Simulation summary

We ran PBEsol on tetragonal SrPdP (space group I41md) (-0.5% uniaxial strain along [100]) (remark: without LO-TO splitting) and found that its highest Γ-point phonon frequency is 314 cm-1.

We ran OFR2 on trigonal MoNbCSn (space group P-3m1) (remark: doubtful: it includes the strain energy of another functional's geometry) and found that its ΔEf is -0.27 eV atom⁻¹.

We ran PBEsol on orthorhombic In5GaP4Sb2 (space group C222) (+1% uniaxial strain along [010]) and found that its strain energy per atom is 0.433 meV/atom and its uniaxial stress (tension positive) is 0.519 GPa.

When rhombohedral AuCoS2 (space group R-3m) is calculated with PBEsol, the lowest q = 0 optical phonon frequency ν_opt (minus sign if imaginary) is 90.34 cm-1.